{"compound": "CaCl2", "space_group": "R-3m", "method": "r2SCAN+D3(BJ)-ATM", "static dielectric constant": 5.1, "lab value": "CaCl2 (deformed rutile, Pnnm): static permittivity 10.5"}
{"compound": "calcite-type zinc(II) carbonate", "system": "under biaxial strain of -0.8% in the (0001) plane", "method": "PBEsol", "static dielectric constant": 10.0, "lab value": "unstrained ZnCO3 (smithsonite, R-3c): static permittivity 9.5"}
{"compound": "wurtzite GaN", "space_group": "P63mc", "system": "-1.5% biaxial strain in the (0001) plane", "method": "PBEsol", "static dielectric constant": 10.1, "lab value": "unstrained GaN (wurtzite, P63mc): static permittivity 8.9 (298 K)"}
{"compound": "Ca2H3PO6", "space_group": "P-62m", "method": "r2SCAN", "static dielectric constant": 12.0}